According to r2SCAN, an added Mg atom (bonded to 5 O at 1.92 to 2.38 Å; 3.2 Å into the monoclinic HfO2(010) from the electrode's outer plane) at Mg on Hf's site (3.2 Å into the monoclinic HfO2(010) from the electrode's outer plane) in a stack of TiN(001)/m-HfO₂(010)/TiN(001) stack (remark: one small model of the interface; the stack has a lower, rebuilt form) has a Bader charge of Mg (ground state) of 1.77 e and a gain of electrons on the atom with a core hole (in the bands within about 1 eV of the Fermi level) of 0.01.

At the r2SCAN level, a Hg dopant on a Mg site (Hg_{Mg}) in rocksalt MgO (charge 0, atom: Mg with 6 O at 1.98 to 2.12 Å, 4.3 Å from the defect) shows a Bader charge of Mg (ground state) of 1.66 e and a change in the Bader charge of Mg (from the perfect crystal) of -0.01 e.

At the r2SCAN level, Mg migration by the vacancy mechanism in NbB2 (P6/mmm) (on Nb's site, paired with a vacancy of Nb) shows a Bader charge of Mg (in the lowest state) of 1.69 e, a magnetic moment of Mg (in the lowest state) of 0 μB, a relaxation volume (in the lowest state) of -5.1 Å³, a shortest Mg-B distance (in the lowest state) of 2.43 Å and a shortest Mg-Nb distance (in the lowest state) of 3.10 Å.